Computed values

When an isolated slab with 5 metal-atom layers built from bulk ferroelectric Pca21 ZrO₂ in the (111) orientation (c as the polar axis, uptake of 3 NH₃ per surface in a 46 Å² cell) is calculated with r2SCAN+rVV10 (remark: not checked against measurements), the mean d(M–O_4c) at the P⁻ surface is 2.20 Å and the mean atoms-in-molecules (AIM) charge per O atom bonded to 4 cations at the negative (P−) polar face is -1.34 e. When a freestanding polar orthorhombic (Pmn2_1) HfO₂ (110) slab with 5 cation layers (indexed with a = 3.4 Å, b = 5.1 Å, c = 3.8 Å, 2 × (O → 2 F) per 47 Å² surface cell on each side) is calculated with r2SCAN+rVV10 (remark: not checked against measurements), the average surface M–O_4c bond length is 2.19 Å and the average q_Bader of surface O bound to 4 cations is -1.34 e. When an isolated slab with 2 metal-atom layers built from bulk ferroelectric Pca21 Hf₀.₅Zr₀.₅O₂ in the (001) orientation (polar c axis, alternating Hf/Zr planes, 1 × (F⁻ added to the positive face, O → F on the negative face) per 26 Å² surface cell) is calculated with r2SCAN+rVV10 (remark: not checked against measurements; it may have no barrier to the lower form; only metastable), the mean bond length of oxygen with 4 cation neighbours on the positively polarised face is 2.17 Å and the mean Bader partial charge on oxygen atoms bridging 4 cations at the face toward which the polarization points is -1.35 e.